DFT results

| Formula | Space group | Case | Theory | Remark | Result | measured |
|---|---|---|---|---|---|---|
| FePd2Pt | Fmmm, No. 69 | FM ordering | LDA | - | theoretical band gap 0.00 eV | - |
| Pt6PbSi2 | P-62m, No. 189 | - | PET-OMAD-S (machine-learned potential) | - | softest optical mode frequency at q = 0 (negative if unstable) -94.04 cm^-1 | - |
| In2NP | P-4m2, No. 115 | - | RPBE | - | softest optical mode frequency at q = 0 (negative if unstable) 81.31 cm^-1 | - |
| AgCu5Al2 | R-3m | - | PBEsol | - | D(E) averaged from about 0.2 eV below to about 0.2 eV above E_F 0.268 states/eV per atom | - |
| Na | Im-3m | - | optB88-vdW | - | D(E) averaged from about 0.2 eV below to about 0.2 eV above E_F 0.428 states/eV per atom; Fermi-surface average of v_F 11.35 10⁵ m/s; Hill shear modulus 4.29 GPa; VRH Young's modulus 11.22 GPa; C11 12.45 GPa; C12 8.42 GPa | shear modulus = 2.53 GPa, Young's modulus = 6.8 GPa (bcc), C11 = 7.32 GPa (single crystal, 298 K), C12 = 6.2 GPa (single crystal, 298 K, adiabatic) |
| TiSn3S7Se | P3m1 | - | PET-OMat-S+D3(BJ) (machine-learned potential) | - | softest optical mode frequency at q = 0 (negative if unstable) 14.26 cm^-1 | - |
| NaScSe2O6 | Pnma, No. 62 | sheared by +2.25% between the [010] and [100] axes | PBEsol | doubtful: the cell may not be fully relaxed | conduction-band effective mass 3.26 m0 | - |
| Al7P4As3 | R3m, No. 160 | - | GFN1-xTB (tight binding) | without LO-TO splitting | highest-frequency Γ mode without LO–TO splitting 432 cm^-1 | - |